Simulation summary

| compound | space group | method | result |
|---|---|---|---|
| triclinic C17H9ClO3 | No. 2 | r2SCAN+rVV10 | hole mass (along [1−10]) 2.9 m_e |
| monoclinic Li2Y2PaSe6 | No. 12 | r2SCAN+rVV10 | hole mass (at 12° from [10−1]) 37 m_e |